Simulation summary

Na2PbNpS4 in P2/m was studied in r2SCAN, where its sizes of spin moments (with spin-orbit coupling, Np) equals 2.80 μB. Within r2SCAN, La2Ni2Pd5In in P4/mbm is found to have a permittivity at 633 nm (ε1) of -1.4 and a permittivity at 633 nm (ε2) of 23. Np3S5 in Pnma was studied in r2SCAN, where its hole mass (along b) equals 0.75 m_e and its hole mass (along c) equals 11 m_e. CsZnCrSe3 in P21/m was studied in r2SCAN+rVV10, where its mean spins with what they induce (Cr) equals 3 μB. Ba8Mg2Au in C2/m was studied in r2SCAN (remark: metallic, and in good metals electrons carry most of the heat), where its bulk over shear modulus equals 1.85, its longitudinal sound speed equals 2.29 km/s, its transverse sound speed equals 1.28 km/s, its mean sound speed equals 1.43 km/s, its Debye temperature equals 117 K and its minimum lattice thermal conductivity equals 0.20 W/(m K). Within r2SCAN+rVV10, ordered Cs0.6Na0.4I0.6Br0.4 in I4/mmm is found to have a mean electron effective mass of 0.36 electron masses. Ca3Pd3Ag in Cmcm was studied in r2SCAN, where its mean Bader basin volume (Ca) equals 14.7 Å³, its mean Bader basin volume (Pd) equals 29.3 Å³ and its mean Bader basin volume (Ag) equals 25.2 Å³. BaPd3Rh4O12 in Im-3 was studied in r2SCAN, where its mean Bader charge (Ba) equals 1.57 e, its mean Bader charge (Pd) equals 1.16 e, its mean Bader charge (Rh) equals 1.53 e and its mean Bader charge (O) equals -0.93 e. C13H7F4N in Pc was studied in r2SCAN+rVV10, where its volume equals 10.0 Å³ per atom. Within r2SCAN, La6RhIn3 in Pnnm is found to have a mean Bader basin volume (La) of 27.1 Å³, a mean Bader basin volume (Rh) of 29.7 Å³ and a mean Bader basin volume (In) of 40.7 Å³. TiTa5C6 in C2/m was studied in r2SCAN, where its bulk modulus equals 327 GPa. Within r2SCAN shifted to the HSE06 gap, Cs2SrPu2O7 in I4/mmm is found to have a refractive index at long wavelengths of 2.04, an electronic permittivity of 4.16, a refractive index at 589 nm of 2.12, a birefringence at long wavelengths of 0.071, a birefringence at 589 nm of 0.055 and an onset of direct absorption at 1 per μm of 2.76 eV. NdFeGe2 in P-1 was studied in r2SCAN, where its mean Bader basin volume (Nd) equals 20.4 Å³, its mean Bader basin volume (Fe) equals 13.9 Å³ and its mean Bader basin volume (Ge) equals 21.6 Å³. La3Ni2Si3 in Cmcm was studied in r2SCAN, where its mean interband ε2 from 800 to 2500 nm equals 29. Within r2SCAN+rVV10, CsCaInBr6 in P312 is found to have a mean electron effective mass of 0.87 electron masses. ScPtCu in Cmcm was studied in r2SCAN, where its elastic constant (C11) equals 212 GPa, its elastic constant (C12) equals 130 GPa, its elastic constant (C13) equals 144 GPa, its elastic constant (C22) equals 189 GPa, its elastic constant (C23) equals 101 GPa and its elastic constant (C33) equals 205 GPa. Na2PdS2 in Immm was studied in r2SCAN shifted to the HSE06 gap, where its calculated onset above band gap equals 0.80 eV, its onset of direct absorption at 10 per μm equals 2.48 eV, its direct absorption at 589 nm equals 0.00 per μm and its efficiency of an ideal solar cell 0.5 μm thick by direct absorption equals 8.8 %. Within r2SCAN, ScTiZnGa in F-43m is found to have a calculated band gap of 0.00 eV. Within r2SCAN, CrNb3Se6 in P6322 is found to have a plasma frequency of 0.97 eV, a rms Fermi velocity of 1.81 ×10⁵ m/s, a resistivity times mean free path of 105 ×10⁻¹⁶ Ω m², a lowest plasma frequency of 0.94 eV, a highest plasma frequency of 1.03 eV and a resistivity times mean free path along best axis of 91.9 ×10⁻¹⁶ Ω m². Sr2PtAu3In4 in P-4m2 was studied in r2SCAN, where its formation energy equals -0.65 eV per atom. Within r2SCAN+U, RbNiPO4 in R-3 is found to have a hole mass (in the ab plane) of 5.1 m_e. ordered Nb2Ge0.5Si0.5C in P-6m2 was studied in r2SCAN, where its bulk modulus equals 211 GPa. Within r2SCAN, ScCuAuZn in F-43m is found to have a colour CIELAB (L*) of 78, a colour CIELAB (a*) of 12, a colour CIELAB (b*) of 20 and a colour CIELAB (C*) of 24. Within r2SCAN+rVV10, CsNiUTe3 in Cmcm is found to have a sizes of spin moments (with spin-orbit coupling, Ni) of 0.82 μB and a sizes of spin moments (with spin-orbit coupling, U) of 2.01 μB.